Computed values

[r2SCAN] Pt₅FeV₄ [P4/mmm]: B0 = 253 GPa
[r²SCAN+rVV10] Mg₂LaSb₂ [P3̄m1]: absolute value of eQV_zz/h at the magnesium nucleus = 0.223 MHz, max. NQR freq. (Mg) = 0.067 MHz, Vzz at the Sb nucleus = -0.95 ×10²¹ V/m², asymmetry parameter of the electric field gradient at Sb = 0.00, absolute value of eQV_zz/h at the antimony nucleus = 12.4 MHz, max. NQR freq. (Sb) = 3.73 MHz
[r2SCAN] Ir₂V₃Ta₃ [R32]: C11 = 422 GPa, C12 = 163 GPa, C13 = 183 GPa, C33 = 396 GPa, C44 = 153 GPa, C14 = 34.3 GPa
[r2SCAN] AuV₄GeC₂ [P6̄m2]: ħω_p (intraband, unscreened) = 3.41 eV, lowest of the three principal unscreened plasma energies = 2.70 eV, lowest plasmon energy ħω_pl = 13.32 eV, LSPR quality factor −ε′/ε″ (λ = 633 nm) = 0.18, percentage of solar radiation absorbed by an opaque slab = 41 %, visible light transmittance of a 10 nm film = 23 %
[r2SCAN] AlNi₁₂Sb₃ [P4/mmm]: L* = 83, a* = 1, color parameter b* = 11, colour coordinate C* (CIELAB) = 11
[r²SCAN+rVV10] MnLa₆Sb₁₅ [Imm2]: absolute local spin moment on Mn including SOC = 3.82 Bohr magnetons, net spin magnetic moment including spin–orbit interaction = 3.97 μB per formula unit
[r2SCAN] NdPdAs [P63/mmc]: plasma energy = 1.98 eV, rms electron group velocity at EF = 3.34 ×10⁵ m/s, ρ0 × λ = 52.9 ×10⁻¹⁶ Ω m², minimum plasma energy ħω_p = 1.20 eV, ωp,max = 2.27 eV, ρ0λ along the best axis = 41.9 ×10⁻¹⁶ Ω m²
[r²SCAN+rVV10] AlVTe2O8 [P21/c]: C46 = -1.4 GPa